Simulation summary

compound  case  method  remark  result
amorphous SiO<sub>2</sub> surface bearing 4.1 OH per square nanometer  etch step (*O)3SiF + Cl2(g) → (*O)2SiClF + *OCl (Cl2 breaking the Si-O back bond), attack on the 1.63 Å bond of the Si with pre-reaction bonds to F (1.58 Å) and O (1.60, 1.61, 1.63 Å), in a cell of 1.45 nm²  transition-state theory on r2SCAN+rVV10  this method missed its lab check on barriers; a lower path may exist; one patch of a glass that a learned potential made; one site of one small amorphous model; the reference surface relaxed to a lower form; the surface is metastable, as it has a lower form  log10 of the rate of crossing the barrier in s⁻¹ (from the gas at 1 Torr, per free site, 25 °C) -45.3; log10 of the rate of crossing the barrier in s⁻¹ (from the gas at 1 Torr, per free site, 250 °C) -24.8; log10 of the rate of crossing the barrier in s⁻¹ (from the gas at 1 Torr, per free site, 600 °C) -13.7; log10 of the rate constant of crossing the barrier in s⁻¹ (from the adsorbed state, 25 °C) -42.3; log10 of the rate constant of crossing the barrier in s⁻¹ (from the adsorbed state, 250 °C) -18.9; log10 of the rate constant of crossing the barrier in s⁻¹ (from the adsorbed state, 600 °C) -6.5
H-covered Si(110)  reaction GeCl4(g) + H* → GeCl3* + HCl(g) (exchange with a surface group; the two bonds swap partners) at a surface Si atom, 1.25 nm² cell  transition-state theory on r2SCAN+rVV10  not checked against measurements  log10 of the rate of crossing the barrier in s⁻¹ (from the gas at 1 Torr, per free site, 400 °C) -12.9; log10 of the rate of crossing the barrier in s⁻¹ (from the gas at 1 Torr, per free site, 600 °C) -9.3; log10 of the rate of crossing the barrier in s⁻¹ (from the gas at 1 Torr, per free site, 800 °C) -7.0; log10 of the rate of crossing the barrier in s⁻¹ (from the gas at 1 Torr, per free site, 1000 °C) -5.4; log10 of the rate constant of crossing the barrier in s⁻¹ (from the adsorbed state, 400 °C) -4.0; log10 of the rate constant of crossing the barrier in s⁻¹ (from the adsorbed state, 600 °C) -0.1